Benchmark for trigonal Cs3Bi2Cl9

Lattice constant c. Experiment gives 9.458 Å (trigonal high-temperature modification, single crystal, 298 K, single-crystal X-ray diffraction). Calculations give 9.615 Å with DFT-HSE06.

Lattice constant a. Measurements give 7.671 Å (trigonal high-temperature modification, single crystal, 298 K, single-crystal X-ray diffraction). Calculations give 7.803 Å with DFT-HSE06.